Calculated properties

Q: What does DFT (LDA) give for a (111) slab of WAl (#227) (thickness t = 10.8 Å)?
A: The density of states within about 0.2 eV of the Fermi energy is 0.494 states/eV per atom.

Q: What does DFT (PBEsol) give for TiNbMo4Ru2 (#166)?
A: The density of states within about 0.2 eV of the Fermi energy is 1.086 states/eV per atom, the isotropic shear modulus μ (Hill approximation) is 94.74 GPa, the Young's modulus (Voigt–Reuss–Hill average) is 252.9 GPa, the elastic stiffness constant C11 is 377.1 GPa, the elastic stiffness constant C12 is 189.6 GPa and the elastic stiffness constant C13 is 194.3 GPa.